* Sr2MnAlO5 in Pnma: HSE06 lowering of the HSE06 energy gap when all spins are set parallel 1.93 eV, HSE06 band gap Eg for ferromagnetic ordering 0.94 eV
* CaMnO2 (calcium manganese oxide) in R-3m: HSE06 lowering of the HSE06 energy gap when all spins are set parallel 0.63 eV, HSE06 band gap Eg for ferromagnetic ordering 3.28 eV
* MnSnF6 (manganese tin fluoride) in R-3: HSE06 lowering of the HSE06 energy gap when all spins are set parallel 0.15 eV, HSE06 band gap Eg for ferromagnetic ordering 3.93 eV
* KCrPO4 in Pmn21: HSE06 lowering of the HSE06 energy gap when all spins are set parallel 0.04 eV, HSE06 band gap Eg for ferromagnetic ordering 3.76 eV
* FeF4 (iron fluoride) in Cmce: HSE06 lowering of the HSE06 energy gap when all spins are set parallel 1.56 eV, HSE06 band gap Eg for ferromagnetic ordering 1.39 eV
* NiGeF6 in R-3: HSE06 lowering of the HSE06 energy gap when all spins are set parallel 0.32 eV, HSE06 band gap Eg for ferromagnetic ordering 6.06 eV
* CsCrF4 in P-62m: HSE06 lowering of the HSE06 energy gap when all spins are set parallel 0.74 eV, HSE06 band gap Eg for ferromagnetic ordering 4.33 eV